Computed values

Q: What does RPBE//rev-vdW-DF2 give for CHCHCHC adsorbed on the NiSi (010) facet terminated by nickel and silicon (b axis shortest, c axis longest) (remark: the same calculation in rev-vdW-DF2 missed its lab check; the surface itself rearranges)?
A: The formation energy (reference species: CH₄(g), H₂(g)) is 5.15 eV.

Q: What does RPBE//rev-vdW-DF2 give for CH2C(O)O adsorbed on Co(0001) (remark: the same calculation in rev-vdW-DF2 missed its lab check)?
A: The energy of formation from CH₄(g), H₂O(g) and H₂(g) is 3.88 eV.

Task: estimate the DD-PBE0 result for interstitial Cl in amorphous InGaZnO4 (at a site where it rests at charge -1 as a chloride ion, with Cl bonded to In at 2.50 Å, Ga at 2.58 Å, Ga at 2.68 Å, Fermi level at the conduction band minimum, against ½Cl2) (remark: a learned potential made the glass; not checked against measurements; one site in one model; includes a lasting rearrangement of the glass).
Answer: formation energy in charge state -1 -1.09 eV

Q: What does optB88-vdW//rev-vdW-DF2 give for TaNF3 adsorbed on N-terminated ε-TaN(10-11) (remark: the same calculation in rev-vdW-DF2 missed its lab check)?
A: The E_f (vs. Ta(s), HF(g), NH₃(g), H₂(g)) is -7.60 eV.